- Ba2GaNbO6 in Fm-3m: r2SCAN shifted to the HSE06 gap direct-transition absorption onset at α = 10 × 10⁴ cm⁻¹ 5.22 eV, absorption coefficient at 589 nm from direct transitions 0.00 per μm, theoretical maximum power conversion efficiency of a 0.5 μm thick solar cell from direct absorption 0.0 %
- BaInNbO6Sr in F-43m: r2SCAN shifted to the HSE06 gap direct-transition absorption onset at α = 10 × 10⁴ cm⁻¹ 5.57 eV, absorption coefficient at 589 nm from direct transitions 0.00 per μm, theoretical maximum power conversion efficiency of a 0.5 μm thick solar cell from direct absorption 0.0 %
- magnesium fluoride in Pa-3: r2SCAN shifted to the HSE06 gap direct-transition absorption onset at α = 10 × 10⁴ cm⁻¹ 10.23 eV, absorption coefficient at 589 nm from direct transitions 0.00 per μm, theoretical maximum power conversion efficiency of a 0.5 μm thick solar cell from direct absorption 0.0 %
- zinc orthotitanate in Fd-3m: r2SCAN shifted to the HSE06 gap direct-transition absorption onset at α = 10 × 10⁴ cm⁻¹ 5.45 eV, absorption coefficient at 589 nm from direct transitions 0.00 per μm, theoretical maximum power conversion efficiency of a 0.5 μm thick solar cell from direct absorption 0.0 %